When a slab cut parallel to the (001) plane of WAl (≈11 Å thick, Al → Si substitution at the outermost Al sites) is calculated with PBEsol (remark: doubtful), the density of states within about 0.2 eV of the Fermi level is 0.548 states/eV per atom.
We ran PET-OMAD-S (machine-learned potential) on a (110)-oriented surface of Cu2SiS3 (Cmc2_1, no. 36) (thickness t = 5.4 Å) and found that its surface energy is 0.38 J/m².
When a (101)-oriented surface of Au5Ag4Ge (P4/mmm, no. 123) (thickness t = 8.6 Å) is calculated with PET-OMat-S (machine-learned potential), the surface energy is 0.79 J/m².
We ran evGW@r²SCAN on ordered Hg0.25Zn0.75Te (Pmn2_1, no. 31) and found that its computed widest gap near the Fermi level is 1.744 eV and its computed gap between filled and empty levels is 1.744 eV.
We ran PBEsol on Sc2HfO5 (Cmcm, no. 63) and found that its volume is 13.2 Å³ per atom.
We ran BEEF-vdW on a (100)-oriented surface of Y2Pt2Bi (P4/mbm, no. 127) (thickness t = 15.8 Å) (remark: doubtful: it includes the strain energy of another functional's geometry) and found that its surface energy is 1.14 J/m².
We ran PBEsol on Pu2SOF2 (P-4m2, no. 115) and found that its energy of mixing from PuOF and PuSF in the P4/nmm structure is 218.7 meV/atom.
We ran PBEsol on Ba2SiSe3S2 (Cm) and found that its volume is 28.4 Å³ per atom.
When ordered Mg2.5Cd0.5Ga (Amm2, no. 38) is calculated with PBEsol, the density of states within about 0.4 eV of the Fermi level is 0.336 states/eV per atom.
We ran HSE06 on a (100)-oriented surface of WRhPtNi (I-4m2, no. 119) (thickness t = 3.8 Å) and found that its work function is 5.16 eV.
When BaPd2Ga (P6_3/mmc, no. 194) is calculated with PET-OMat-S (machine-learned potential), the elastic constant C44 is 12.72 GPa, the Poisson's ratio (Hill average) is 0.325, the longitudinal speed of sound in a polycrystal is 3.286 km/s, the transverse speed of sound in a polycrystal is 1.673 km/s and the elastic Debye temperature is 192.4 K.
When a slab cut parallel to the (101) plane of HfPt2 (~13 Å slab cut parallel to {301} of the tetragonal parent structure, with Ni occupying the outermost Pt sites) is calculated with r2SCAN, the work function is 4.45 eV.
When a (110)-oriented surface of MgMo4Ir5 (P4/mmm, no. 123) (thickness t = 5.9 Å) is calculated with HSE03 (remark: doubtful: it includes the strain energy of another functional's geometry), the surface energy is 3.18 J/m².
When neutral V_Fe in Fe3Ge (Pm-3n, no. 223) (supercell of 32 atoms, under germanium-rich conditions) is calculated with PBEsol, the formation energy is 1.12 eV.
We ran PET-OMat-S (machine-learned potential) on IrCo (R-3m, no. 166) and found that its formation energy is 0.07 eV per atom.
We ran LDA on a (010)-oriented surface of IrSiTe (P2_1/c, no. 14) (thickness t = 9.4 Å) and found that its electron affinity is 5.04 eV.
We ran r2SCAN on a (001)-oriented surface of Ir5Al6 (Immm, no. 71) (thickness t = 6.3 Å) and found that its mean distance to the nearest neighbour is 2.530 Å, its distance between the film's outermost nuclei is 4.377 Å and its shortest distance between two atoms is 2.471 Å.
We ran mBEEF on F_O (site 2 of 3) in RbSO2H (C2/m, no. 12) (on 1 of 16 sublattice sites) and found that its net spin moment of the cell is 1.001 μB and its largest spin moment on one atom is 0.228 μB.
When Se substituting for As in AlB3P3As (Pm) (1 in 8) is calculated with SCAN+rVV10, the computed widest gap near the Fermi level is 0.506 eV and the computed gap between filled and empty levels is 0.000 eV.
When the (001) surface of FeCr2S4 (C2/m) (15.3 Å film) is calculated with PBEsol+DMFT, the largest lasting moment of a d shell in the paramagnet is 3.729 μB and the largest instantaneous moment of a d shell is 3.894 μB.
We ran HSE06+BSE on YGa2AlN4 (Pmm2, no. 25) and found that its reflectance at 589 nm is 18.96 % and its refractive index at 589 nm is 2.543.
We ran r2SCAN on Pd substituting for Ru (site 1 of 2) in Ru2CoNiAl4 (P4/mmm) (1 in 8) and found that its density of states within about 0.4 eV of the Fermi level is 0.248 states/eV per atom.
When ordered Ta0.5Nb0.5MoCo5Al (Imm2, no. 44) is calculated with AM05, the density of states within about 0.4 eV of the Fermi level is 0.884 states/eV per atom.
We ran HSE06 on a (110)-oriented surface of Sn3AsTe2 (I4/mmm, no. 139) (thickness t = 6.1 Å) (remark: doubtful: it includes the strain energy of another functional's geometry) and found that its surface energy is 0.13 J/m².